Within DD-PBE0 on HSE06 geometries, As on N's site next to Cd on Ga's site in wurtzite GaN in P63mc (charge 0, spin 1/2, about Cs symmetry, nucleus: Ga with 4 N at 1.91 to 1.97 Å, 3.31 Å from the atom with the most spin) (remark: the isotropic part lacks core polarization) is found to have an isotropic ⁶⁹Ga hyperfine coupling a of -10.2 MHz and an axial ⁶⁹Ga hyperfine coupling b (A∥ = a + 2b) of 0.35 MHz. Within PBEsol on HSE06 geometries, the complex formed by a substitutional Li impurity at the Ga site and Li in an interstitial position in beta-Ga₂O₃ (charge 0, spin 1/2, on the Ga site with 4 O at a mean 1.84 Å, about C1 symmetry, nucleus: Ga with 6 O at 1.93 to 2.06 Å, 2.0 Å from the atom with the most spin) (remark: a lower, rearranged state exists; the isotropic part lacks core polarization) is found to have an isotropic ⁶⁹Ga hyperfine coupling a of -56.2 MHz and an axial ⁶⁹Ga hyperfine coupling b (A∥ = a + 2b) of 0.28 MHz.